{"compound": "bare W(110)", "system": "reaction HfCp(NMe2)3 → C11H22HfN3* + H* (by C-H scission; HfCp(NMe2)3 = (cyclopentadienyl)tris(dimethylamido)hafnium) at a full inhibitor layer of CF3COOH (bound by CF3COOH → C2OF3* + O* + ½ H2; 3.4 per nm²), 1.48 nm² cell, gas at 10 Pa", "method": "transition-state theory on optB88-vdW//r2SCAN+rVV10", "remark": "not checked against measurements; the adsorbed precursor is ionized, so this holds only at about one per cell; with estimated vibrations", "log10 of the rate constant from the adsorbed state in s⁻¹ at 250 °C": 10.4}
{"compound": "bare Ru(0001)", "system": "reaction PhSH → S* + C6H5* + H* (in which further bonds part too; PhSH = benzenethiol), 1.01 nm² cell, gas at 10 Pa", "method": "transition-state theory on optB88-vdW//r2SCAN+rVV10", "remark": "r2SCAN+rVV10 missed its lab check on sticking probabilities; with estimated vibrations", "log10 of the rate constant from the adsorbed state in s⁻¹ at 250 °C": 8.4}
{"compound": "hydroxylated monoclinic ZrO2(-111) with 4.5 bridging OH nm⁻²", "system": "reaction [C2H5O]* + Ru(EtCp)2 → EtCp* + [C2H5O]Ru(EtCp) (Ru(EtCp)2 = bis(ethylcyclopentadienyl)ruthenium) at a full inhibitor layer of ethanol (bound by EtOH + OH* → C2H5O* + H2O; 4.5 per nm²), less one molecule per cell,, 1.33 nm² surface unit cell, gas-phase pressure of 10 Pa", "method": "transition-state theory on HSE06-D3(BJ)//r2SCAN+rVV10", "remark": "not checked against measurements; a higher saddle may lie on the way; from a constrained structure, not a true saddle; the constraint may raise the top; with estimated vibrations", "log10 of the rate constant from the adsorbed state in s⁻¹ at 250 °C": -26.6}
{"compound": "amorphous Ta2O5 with 4.7 OH per nm², carrying the product of O-H* + Ru(dmbd)(CO)3 → O-Ru(CO)3(dmbd·H)*", "system": "reaction Ru(CO)3(dmbd·H)* + H2 → RuH(CO)3(dmbd·H)* + H* (with that H on an atom that held the fragment), 1.27 nm² cell, gas at 10 Pa", "method": "transition-state theory on ωB97M-V//r2SCAN+rVV10", "remark": "not checked against measurements; one patch of a glass that a learned potential made; the precursor's own reaction is doubtful; the saddle may be that of another motion; the slab has a lower form; with estimated vibrations", "log10 of the rate constant from the adsorbed state in s⁻¹ at 250 °C": 1.4}
{"compound": "clean TiN(100)", "system": "reaction [CH3O]* + Ru(PhEt)(Et-chd) → [CH3O]Ru(PhEt)* + Et-chd (Ru(PhEt)(Et-chd) = (1-ethyl-1,4-cyclohexadiene)(ethylbenzene)ruthenium) at a full inhibitor layer of trimethoxy(propyl)silane (bound by Si(nPr)(OMe)3 → SiC5H13O2* + CH3O*; 1.7 per nm²), less one molecule per cell,, 1.78 nm² surface unit cell, gas-phase pressure of 10 Pa", "method": "transition-state theory on optB88-vdW//r2SCAN+rVV10", "remark": "not checked against measurements; a spectator ligand has slipped on or left its metal; from a constrained structure, not a true saddle; with estimated vibrations", "log10 of the rate constant from the adsorbed state in s⁻¹ at 250 °C": -12.5}
{"compound": "amorphous Al2O3 with 7.2 OH per nm²", "system": "reaction [CHO2]* + MoO2Cl2 → Cl* + [CHO2]MoO2Cl* at a full inhibitor layer of HCOOH (bound by HCOOH + OH* → CHO2* + H2O; 4.5 per nm²), less one molecule per cell,, 1.11 nm² cell, gas at 10 Pa", "method": "transition-state theory on optB88-vdW//r2SCAN+rVV10", "remark": "not checked against measurements; one patch of a glass that a learned potential made; other bonds change too; the slab has a lower form; with estimated vibrations", "log10 of the rate constant from the adsorbed state in s⁻¹ at 400 °C": 5.8}
{"compound": "a-SiO2 with a surface OH coverage of 4.1 per nm²", "system": "reaction Ru(C6H6)(chd) → Ru(C6H6)* + chd (Ru(C6H6)(chd) = (benzene)(1,3-cyclohexadiene)ruthenium) at a full inhibitor layer of bis(dimethylamino)dimethylsilane (bound by SiMe2(NMe2)2 + H* → SiC4H12N* + C2H7N; 2.1 per nm²), 1.45 nm² surface unit cell, gas-phase pressure of 10 Pa", "method": "transition-state theory on optB88-vdW//r2SCAN+rVV10", "remark": "not checked against measurements; from a constrained structure, not a true saddle; includes a rearrangement of the surface; one patch of a glass that a learned potential made; the constraint may raise the top; the products lie above the transition state; the slab has a lower form; with estimated vibrations", "log10 of the rate constant from the adsorbed state in s⁻¹ at 250 °C": -19.8}
{"compound": "amorphous Si3N4 surface with 4.3 NH2 nm⁻² and 4.3 NH nm⁻²", "system": "reaction [C5H7O2]* + Hf(NO3)4 → NO3* + [C5H7O2]Hf(NO3)3 at a full inhibitor layer of acetylacetone (enol) (bound by Hacac + NH2* → C5H7O2* + NH3; 3.4 per nm²), less one molecule per cell,, 1.16 nm² surface unit cell, gas-phase pressure of 10 Pa", "method": "transition-state theory on rev-vdW-DF2//r2SCAN+rVV10", "remark": "not checked against measurements; from a constrained structure, not a true saddle; its edge-sharing tetrahedra may be unusually reactive; one patch of a glass that a learned potential made; the slab has a lower form; with estimated vibrations", "log10 of the rate constant from the adsorbed state in s⁻¹ at 250 °C": -14.5}
{"compound": "W native oxide, modeled as a-WO3 with 4.1 OH/nm²", "system": "reaction Hf(OtBu)4 → Hf(OtBu)3* + OtBu* (Hf(OtBu)4 = tetrakis(tert-butoxo)hafnium), 1.46 nm² surface unit cell, gas-phase pressure of 10 Pa", "method": "transition-state theory on optB88-vdW//r2SCAN+rVV10", "remark": "r2SCAN+rVV10 missed its lab check on sticking probabilities; a higher saddle may lie on the way; one patch of a glass that a learned potential made; with estimated vibrations", "log10 of the rate constant from the adsorbed state in s⁻¹ at 250 °C": 10.1}
{"compound": "amorphous TiO2 with 4.1 OH per nm²", "system": "reaction O-H* + Ti(NMe2)4 → O-Ti(NMe2)3* + HNMe2 (Ti(NMe2)4 = tetrakis(dimethylamido)titanium) at a full inhibitor layer of (dimethylamino)trimethylsilane (bound by SiMe3(NMe2) + H* → SiC3H9* + C2H7N; 3.4 per nm²), less one molecule per cell,, 1.46 nm² cell, gas at 10 Pa", "method": "transition-state theory on HSE06-D3(BJ)//r2SCAN+rVV10", "remark": "not checked against measurements; one patch of a glass that a learned potential made; with estimated vibrations", "log10 of the rate constant from the adsorbed state in s⁻¹ at 250 °C": 11.2, "decadic logarithm of the reverse reaction rate constant, k in s⁻¹, at 250 °C": 9.2, "log10 of the reactive uptake coefficient at 250 °C": -0.4}
{"compound": "a-HfO2 with a surface OH coverage of 6.7 per nm²", "system": "reaction O-H* + HfCp(NMe2)3 → O-Hf(C5H5)(NMe2)2* + HNMe2 (HfCp(NMe2)3 = (cyclopentadienyl)tris(dimethylamido)hafnium) at a full inhibitor layer of HCOOH (bound by HCOOH + OH* → CHO2* + H2O; 6.7 per nm²), less one molecule per cell,, 1.19 nm² surface unit cell, gas-phase pressure of 10 Pa", "method": "transition-state theory on ωB97M-V//r2SCAN+rVV10", "remark": "not checked against measurements; a lower path may exist; a surface atom is drawn up, over an unknown barrier; from a constrained structure, not a true saddle; one patch of a glass that a learned potential made; other bonds change too; the top may be a constrained point on the way into the layer; with estimated vibrations", "log10 of the rate constant from the adsorbed state in s⁻¹ at 250 °C": -12.0}
{"compound": "Cl-terminated Si(100)-(2×1), one Cl per surface dimer atom", "system": "reaction SiHCl3 → SiHCl2* + Cl* (opening one of the surface's Si-Si bonds), 1.18 nm² surface unit cell, gas-phase pressure of 10 Pa", "method": "transition-state theory on optB88-vdW//r2SCAN+rVV10", "remark": "r2SCAN+rVV10 missed its lab check on sticking probabilities; a higher saddle may lie on the way; an unconfirmed saddle; with estimated vibrations", "log10 of the rate constant from the adsorbed state in s⁻¹ at 250 °C": -18.8}
{"compound": "Cu(111) (clean surface)", "system": "reaction HfCp(NMe2)3 → Hf(C5H5)(NMe2)2* + NMe2* (HfCp(NMe2)3 = (cyclopentadienyl)tris(dimethylamido)hafnium) at a full inhibitor layer of benzotriazole (bound by benzotriazole → C6H4N3* + ½ H2; 4.7 per nm²), less one molecule per cell,, 1.48 nm² surface unit cell, gas-phase pressure of 10 Pa", "method": "transition-state theory on rev-vdW-DF2//r2SCAN+rVV10", "remark": "not checked against measurements; a surface atom is drawn up, over an unknown barrier; from a constrained structure, not a true saddle; the inhibitors move aside, over an unknown barrier; with estimated vibrations", "log10 of the rate constant from the adsorbed state in s⁻¹ at 250 °C": -18.6}
{"compound": "Mo(110) (clean surface)", "system": "reaction Mo(NtBu)2(NMe2)2 → Mo(NtBu)(NMe2)2* + NtBu* (Mo(NtBu)2(NMe2)2 = bis(tert-butylimido)bis(dimethylamido)molybdenum) at a full inhibitor layer of pyridine (bound by pyridine → C5H4N* + ½ H2; 4.6 per nm²), less one molecule per cell,, 1.54 nm² surface unit cell, gas-phase pressure of 10 Pa", "method": "transition-state theory on optB88-vdW//r2SCAN+rVV10", "remark": "not checked against measurements; from a constrained structure, not a true saddle; its electronic state is in doubt; the inhibitors move aside, over an unknown barrier; with estimated vibrations", "log10 of the rate constant from the adsorbed state in s⁻¹ at 250 °C": -38.3}
{"compound": "bare CoSi2(111), ending in a Si-Co-Si trilayer", "system": "reaction BuSH → C4H8* + HS* + H* (in which further bonds part too; BuSH = butanethiol), 1.10 nm² cell, gas at 10 Pa", "method": "transition-state theory on rev-vdW-DF2//r2SCAN+rVV10", "remark": "this method missed its lab check on sticking probabilities; a structure isn't fully relaxed; with estimated vibrations", "log10 of the rate constant from the adsorbed state in s⁻¹ at 250 °C": 4.2}